DFT results

dried amorphous SiO2, with strained, exposed Si and 1.4 free OH per nm², C atom (in CH3AlCl; bonded to 3 H and Al) of reacted AlMe2Cl (split into CH3AlCl (on O) and CH3 (on Si)), coverage 0.69 per nm² by HSE06 ΔSCF on r2SCAN+rVV10 geometries (remark: not checked against measurements; one small patch, and a learned potential made the glass; the surface is metastable, as it has a lower form; other products may be lower) => core-level C 1s binding-energy shift (relative to C bonded to 3 H and Al in gaseous AlMe2Cl) 0.14 eV
bare Ir(111), C atom (bonded to H and 2 C, and to Ir of the surface) of intact adsorbed (1,3-cyclohexadiene)(methylcyclopentadienyl)iridium, coverage 0.98 per nm² by PBEsol ΔSCF on r2SCAN+rVV10 geometries (remark: not checked against measurements; partly dissociated, with a bond stretched by over 18%) => core-level C 1s binding-energy shift (relative to C bonded to H, 2 C and Ir in gaseous Ir(MeCp)(chd), 1.42, 1.43 and 2.27 Å from its heavy neighbours, after adding the adsorbate-free surface's work function) -0.52 eV
bare Mo(110) slab, C atom (bonded to H, 2 C and Ru; one of 2 alike) of intact adsorbed RuCp2, coverage 0.89 × 10¹⁴ cm⁻² by RPBE ΔSCF on r2SCAN+rVV10 geometries (remark: not checked against measurements; partly dissociated, with a bond stretched by over 18%) => core-level C 1s binding-energy shift (relative to C bonded to H, 2 C and Ru in gaseous RuCp2, after adding the adsorbate-free surface's work function) -1.39 eV
Ru(0001) surface with a 1/4 ML p(2×2) oxygen adlayer in hcp hollow sites, C atom (in C3H7ClSi; bonded to 2 H and 2 C) of reacted Si(nPr)Cl3 (split into C3H7ClSi (on O and Ru) and 2 × Cl (on Ru)), coverage 0.99 × 10¹⁴ cm⁻² by PBEsol ΔSCF on r2SCAN+rVV10 geometries (remark: not checked against measurements; other products may be lower) => core-level C 1s binding-energy shift (relative to C bonded to 2 H and 2 C in gaseous Si(nPr)Cl3, after adding the adsorbate-free surface's work function) -1.31 eV
surface-fluorinated (-111)-oriented monoclinic HfO2 (fluorine areal density 18.3 nm⁻²), C atom (bonded to 3 H and Si; one of 3 alike) of intact adsorbed SiMe3(NMe2), coverage 0.76 × 10¹⁴ cm⁻² by PBEsol ΔSCF on r2SCAN+rVV10 geometries (remark: not checked against measurements; the surface is metastable, as it has a lower form; a bond of the surface opens) => core-level C 1s binding-energy shift (relative to C bonded to 3 H and Si in gaseous SiMe3(NMe2)) 1.47 eV
Si(100)-(2×1) with the dangling bond of every dimer atom saturated by one H, C atom (in C5H3F6O2; bonded to H, O and 2 C) of reacted hexafluoroacetylacetone (enol) (turned into C5H3F6O2 (with H from the slab, on Si)), coverage 0.85 × 10¹⁴ cm⁻² by r2SCAN ΔSCF on r2SCAN+rVV10 geometries (remark: not checked against measurements; other products may be lower) => core-level C 1s binding-energy shift (relative to C bonded to O and 2 C in gaseous Hhfac, 1.23, 1.43 and 1.54 Å from its heavy neighbours) -2.47 eV, initial-state part of the C 1s shift (relative to C bonded to O and 2 C in gaseous Hhfac, 1.23, 1.43 and 1.54 Å from its heavy neighbours) -0.98 eV, final-state (screening) part of the C 1s shift (relative to C bonded to O and 2 C in gaseous Hhfac, 1.23, 1.43 and 1.54 Å from its heavy neighbours) -1.49 eV
amorphous Al2O3 with 7.2 F per nm², C atom (in CH3; bonded to 3 H, and to Al of the surface) of reacted AlMe3 (split into C2H6Al (on F) and CH3 (on Al)), coverage 0.90 per nm² by HSE06 ΔSCF on r2SCAN+rVV10 geometries (remark: not checked against measurements; one small patch, and a learned potential made the glass; the surface is metastable, as it has a lower form; other products may be lower) => core-level C 1s binding-energy shift (relative to C bonded to 3 H and Al in gaseous AlMe3) 0.39 eV
β-silicon nitride, pair made of C incorporated on the Si sublattice and a vacant N site, charge +1, on the N site with 3 Si at 1.73 Å, atom: C with 3 N at 1.38 to 1.40 Å, part of the defect by r2SCAN ΔSCF (remark: such values missed their lab check; less sure, as charge may have moved towards the hole) => core-level C 1s binding-energy shift (relative to C on Si's site at charge 0) -0.02 eV, final-state (screening) part of the C 1s shift (relative to C on Si's site at charge 0) -0.18 eV